Crystal, Symmetry, Case, Functional, E_vac − E_CBM [eV]
In3PAsSb, P3m1, "(11-20) surface, 6.5 Å film", GGA-PBEsol, 4.55
Pb₂CdS₂Se, "P-3m1, No. 164", "(10-10) face, 10.7 Å thin film", GGA-PBEsol, 4.43